hydroxylated (101) face of α-cristobalite SiO₂ with 4.9 OH nm⁻² present as single silanols, band of the antisymmetric deformation of CH3 bonded to O (2 modes per cell) at the reacting site after the step O-H* + Hf(MeCp)2Me(OMe) → O-Hf(MeCp)Me(OMe)* + MeCpH, simulation cell of 1.6 nm² by DFT (PBEsol) (remark: such values missed their lab check in r2SCAN+rVV10; the product may have lower forms) → mean harmonic wavenumber weighted by IR intensity 1421 cm-1